Computed values

We ran hybrid DFT (HSE06) on BaCaRuBO6 (space group F-43m) (remark: not the ground state) and found that its density is 6.125 g cm⁻³, its nearest-neighbor distance averaged over all atoms is 1.968 Å, its a is 7.476 Å and its mean distance d_avg of the 6 nearest atoms from the B site is 1.775 Å.
We ran DFT (r2SCAN) on Mg5Zn (space group Amm2) and found that its density is 2.487 g cm⁻³, its nearest-neighbor distance averaged over all atoms is 3.006 Å, its a is 4.985 Å, its b-axis length is 3.139 Å, its lattice constant c is 15.95 Å and its mean distance d_avg of the 12 nearest atoms from the Zn site is 3.044 Å.
We ran DFT (r2SCAN) on dinickel phosphide (space group I4/mcm) and found that its density is 7.133 g cm⁻³, its nearest-neighbor distance averaged over all atoms is 2.277 Å, its a is 5.036 Å and its mean distance d_avg of the 10 nearest atoms from the P site is 2.366 Å. In the lab, Ni2P (P-62m) shows a density of 7.33 g/cm³ (300 K).
When InPbBi (space group Cm) is calculated with DFT (PBEsol), the density is 9.851 g cm⁻³, the nearest-neighbor distance averaged over all atoms is 3.137 Å, the a is 6.707 Å, the b-axis length is 6.268 Å, the lattice constant c is 8.686 Å and the angle between the a and c axes of the conventional cell is 101.3 deg.
We ran hybrid DFT (HSE06) on Cd3Hg2Se3TeS (space group Cm) and found that its density is 6.361 g cm⁻³, its nearest-neighbor distance averaged over all atoms is 2.638 Å, its a is 22.75 Å, its b-axis length is 4.379 Å, its lattice constant c is 6.178 Å and its angle between the a and c axes of the conventional cell is 105.7 deg.
When Eu2Au4AgSn3 (space group P-4m2) is calculated with DFT (PBEsol), the density is 11.09 g cm⁻³, the nearest-neighbor distance averaged over all atoms is 2.827 Å, the a is 4.602 Å, the lattice constant c is 11.00 Å and the mean distance d_avg of the 16 nearest atoms from the Eu site is 3.545 Å.
When Zr2MoSiC4 (space group P3m1) is calculated with DFT (r2SCAN), the density is 5.254 g cm⁻³, the nearest-neighbor distance averaged over all atoms is 2.012 Å, the a is 3.385 Å, the lattice constant c is 11.29 Å and the mean distance d_avg of the 4 nearest atoms from the Zr site is 2.162 Å.
We ran DFT (PBEsol) on SrLa3Mg4 (space group P4/mmm) and found that its density is 4.028 g cm⁻³, its nearest-neighbor distance averaged over all atoms is 3.411 Å, its a is 5.596 Å, its lattice constant c is 7.918 Å and its mean distance d_avg of the 8 nearest atoms from the La site is 3.417 Å.
When NaCoRhF6 (space group P312) is calculated with DFT (r2SCAN), the density is 4.312 g cm⁻³, the nearest-neighbor distance averaged over all atoms is 2.030 Å, the a is 5.289 Å, the lattice constant c is 4.750 Å and the mean distance d_avg of the 6 nearest atoms from the Na site is 2.286 Å.
We ran DFT (r2SCAN) on Pb6SnO8 (space group Fm-3m) and found that its density is 9.115 g cm⁻³, its nearest-neighbor distance averaged over all atoms is 2.359 Å, its a is 10.28 Å and its mean distance d_avg of the 6 nearest atoms from the Pb site is 2.596 Å.
We ran DFT (r2SCAN) on In3Sb2As (space group I-4m2) and found that its density is 5.573 g cm⁻³, its nearest-neighbor distance averaged over all atoms is 2.756 Å, its a is 4.538 Å, its lattice constant c is 19.18 Å and its mean distance d_avg of the 4 nearest atoms from the Sb site is 2.817 Å.
We ran DFT (r2SCAN) on Sc4PtCo2Ga (space group R-3m) and found that its density is 6.848 g cm⁻³, its nearest-neighbor distance averaged over all atoms is 2.793 Å, its a is 4.580 Å, its lattice constant c is 22.52 Å and its mean distance d_avg of the 14 nearest atoms from the Co site is 2.995 Å.
We ran DFT (r2SCAN) on TiCoFe4 (space group F-43m) (remark: doubtful) and found that its density is 7.277 g cm⁻³, its nearest-neighbor distance averaged over all atoms is 2.501 Å, its a is 6.705 Å and its mean distance d_avg of the 16 nearest atoms from the Co site is 2.810 Å.
We ran DFT (r2SCAN) on B6P3AsSb2 (space group P3m1) and found that its density is 4.668 g cm⁻³, its nearest-neighbor distance averaged over all atoms is 2.021 Å, its a is 3.415 Å, its lattice constant c is 16.77 Å and its mean distance d_avg of the 4 nearest atoms from the B site is 2.095 Å.
We ran DFT (r2SCAN) on La2NiLiSi4 (space group Amm2) and found that its density is 5.046 g cm⁻³, its nearest-neighbor distance averaged over all atoms is 2.567 Å, its a is 4.090 Å, its b-axis length is 4.242 Å, its lattice constant c is 17.29 Å and its average distance from the Si site to its first coordination shell is 2.430 Å.
When CsKMgPb (space group Amm2) is calculated with DFT (r2SCAN), the density is 3.715 g cm⁻³, the nearest-neighbor distance averaged over all atoms is 3.401 Å, the a is 6.742 Å, the b-axis length is 11.74 Å, the lattice constant c is 9.112 Å and the shortest interatomic distance involving Pb is 2.828 Å.
When PtNi2In4 (space group R-3m) is calculated with DFT (r2SCAN), the density is 9.501 g cm⁻³, the nearest-neighbor distance averaged over all atoms is 2.627 Å, the a is 4.157 Å, the lattice constant c is 27.04 Å and the average distance from the In site to its first coordination shell is 2.861 Å.
We ran DFT (PBEsol) on HfNbMn3Ge4 (space group Fmm2) and found that its density is 9.306 g cm⁻³, its nearest-neighbor distance averaged over all atoms is 2.503 Å, its a is 5.013 Å, its b-axis length is 8.687 Å, its lattice constant c is 11.91 Å and its mean distance d_avg of the 15 nearest atoms from the Nb site is 2.938 Å.
When Sr2ZrPbO6 (space group P21/c) is calculated with DFT (r2SCAN), the density is 6.606 g cm⁻³, the nearest-neighbor distance averaged over all atoms is 2.187 Å, the a is 5.837 Å, the b-axis length is 5.919 Å, the lattice constant c is 10.14 Å and the angle between the a and c axes of the conventional cell is 125.1 deg.
We ran DFT (r2SCAN) on Ca2LaPt2PdGa3 (space group Amm2) (under 6 GPa) and found that its density is 8.856 g cm⁻³, its nearest-neighbor distance averaged over all atoms is 2.723 Å, its smallest first-neighbour distance of calcium is 2.899 Å, its maximum distance from Ca to its first-shell neighbors is 3.234 Å and its (V − V_0)/V_0 is -5.931 %.
We ran hybrid DFT (HSE06) on K2ScTlCl6 (space group R3) (ordered R3 structure with 20% unlike-atom pairs) and found that its density is 2.787 g cm⁻³, its nearest-neighbor distance averaged over all atoms is 2.696 Å, its a is 7.587 Å and its lattice constant c is 38.74 Å.
We ran hybrid DFT (HSE06) on RbAgC2 (space group P42/mmc) and found that its density is 3.179 g cm⁻³, its nearest-neighbor distance averaged over all atoms is 1.971 Å, its a is 5.274 Å and its mean distance d_avg of the 8 nearest atoms from the Rb site is 3.392 Å.
When CoTi3Cu4 (space group P4mm) is calculated with DFT (r2SCAN), the density is 7.241 g cm⁻³, the nearest-neighbor distance averaged over all atoms is 2.560 Å, the a is 3.661 Å, the lattice constant c is 7.814 Å and the mean distance d_avg of the 12 nearest atoms from the Ti site is 2.708 Å.
When TiRuPtAl (space group I-4m2) is calculated with DFT (r2SCAN), the density is 10.73 g cm⁻³, the nearest-neighbor distance averaged over all atoms is 2.664 Å, the a is 4.135 Å, the lattice constant c is 6.718 Å and the mean distance d_avg of the 12 nearest atoms from the Ru site is 2.750 Å.
We ran DFT (r2SCAN) on Ba4RhAg3 (space group R-3m) and found that its density is 6.403 g cm⁻³, its nearest-neighbor distance averaged over all atoms is 3.309 Å, its a is 5.678 Å, its lattice constant c is 27.20 Å and its mean distance d_avg of the 14 nearest atoms from the Ba site is 3.687 Å.
When BiSb3Te6 (space group C2/m) (C2/m order with 47% unlike pairs) is calculated with DFT (PBEsol), the density is 7.181 g cm⁻³ and the nearest-neighbor distance averaged over all atoms is 3.089 Å.
When HfGa2 (space group Cmcm) is calculated with DFT (r2SCAN), the density is 9.948 g cm⁻³, the nearest-neighbor distance averaged over all atoms is 2.718 Å, the a is 3.989 Å, the b-axis length is 14.09 Å, the lattice constant c is 3.777 Å and the average distance from the Ga site to its first coordination shell is 2.801 Å.
When NpPd2Si2 (space group I4/mmm) is calculated with DFT (PBEsol) (remark: not the ground state), the density is 10.18 g cm⁻³, the nearest-neighbor distance averaged over all atoms is 2.516 Å, the a is 4.015 Å, the lattice constant c is 10.24 Å and the mean distance d_avg of the 4 nearest atoms from the Pd site is 2.452 Å.
When In4CuO7 (space group C2/m) is calculated with DFT (r2SCAN), the density is 6.460 g cm⁻³, the nearest-neighbor distance averaged over all atoms is 2.023 Å, the a is 11.71 Å, the b-axis length is 3.686 Å, the lattice constant c is 9.278 Å and the angle between the a and c axes of the conventional cell is 125.5 deg.
We ran r2SCAN+rVV10 on Si6H18F2N2Pd (space group C2/m) and found that its density is 1.800 g cm⁻³, its nearest-neighbor distance averaged over all atoms is 1.438 Å, its a is 9.486 Å, its b-axis length is 7.871 Å, its lattice constant c is 8.880 Å and its angle between the a and c axes of the conventional cell is 92.13 deg.
When GeOTe (space group P21/m) is calculated with rev-vdW-DF2, the density is 5.453 g cm⁻³, the nearest-neighbor distance averaged over all atoms is 2.241 Å, the a is 5.982 Å, the b-axis length is 3.516 Å, the lattice constant c is 6.622 Å and the angle between the a and c axes of the conventional cell is 109.0 deg.
We ran DFT (r2SCAN) on TaMoN2 (space group P-6m2) and found that its density is 12.11 g cm⁻³, its nearest-neighbor distance averaged over all atoms is 2.203 Å, its a is 2.907 Å, its lattice constant c is 5.710 Å and its mean distance d_avg of the 6 nearest atoms from the Ta site is 2.202 Å.